{"compound": "calcium iron nitride Ca₃FeN₃", "space_group": "P6₃/m", "method": "LDA", "largest local spin magnetic moment μ_spin [μB]": 1.630}